| formula | case | method | remark | result |
|---|---|---|---|---|
| non-crystalline In–Ga–Zn oxide with [In]:[Ga]:[Zn] = 1:4:1 | Ga atom (with a share of the trapped electrons; neighbours O at 1.90, 1.91 and 1.93 Å; nearest metal In at 2.68 Å; 3.85 Å from the defect) at interstitial H (charge -1; as a hydroxyl; nearest metals Ga at 2.5 Å, In at 2.7 Å, In at 2.8 Å, In at 3.2 Å and Ga at 3.2 Å) | LAK on r2SCAN geometries | such values missed their lab check; a learned potential made the glass; metals trap two of the electrons, and in HSE06 such forms are almost never as stable as charge +1 | quadrupole coupling C_Q of ⁷¹Ga -21.9 MHz; field-gradient asymmetry η 0.25 |
| amorphous Ga-Zn mixed oxide with a molar Ga-to-Zn ratio of 2:1 | Ga atom (bonded to 4 O; to 5 O without the defect; 1.96 Å from the defect) at an O vacancy (charge 0; the missing O was bonded to 3 Ga; nearest metals Ga at 1.4 Å, Ga at 1.6 Å, Ga at 2.0 Å, Zn at 3.4 Å and Ga at 3.5 Å) | HSE06 on r2SCAN geometries | such values missed their lab check; a learned potential made the glass | quadrupole coupling C_Q of ⁷¹Ga 38.6 MHz |